[r²SCAN] a-In-Ga-O (cation ratio In:Ga = 1:2), O atom (bonded to 1 In and 2 Ga; 3.63 Å from the defect) at an O vacancy holding two H (charge +2; as one H on metal and a hydroxyl; the missing O was bonded to 3 Ga; nearest metals Ga at 1.8 Å, Ga at 2.3 Å, Ga at 2.7 Å, Ga at 3.0 Å and Ga at 3.0 Å) (remark: not checked against measurements; a learned potential made the glass; without the cell's charged background, about 0.2 eV higher per unit of positive charge; with the core hole its sign may differ): initial-state O 1s binding-energy shift (relative to its element's mean in the defect-free film) = 0.21 eV, initial-state O 1s binding-energy shift (relative to the same atom without the defect) = 0.01 eV
[r²SCAN] a-InGaZnO₄ obtained at a quenching rate of 3 K ps⁻¹, O atom (bonded to 2 In, 1 Ga and 1 Zn; 3.40 Å from the defect) at interstitial H (charge +1; as a hydroxyl; nearest metals In at 2.6 Å, In at 2.6 Å, In at 2.6 Å, Zn at 2.7 Å and Zn at 3.0 Å) (remark: not checked against measurements; a learned potential made the glass; without the cell's charged background, about 0.2 eV higher per unit of positive charge; with the core hole its sign may differ): initial-state O 1s binding-energy shift (relative to its element's mean in the defect-free film) = -0.06 eV, initial-state O 1s binding-energy shift (relative to the same atom without the defect) = 0.08 eV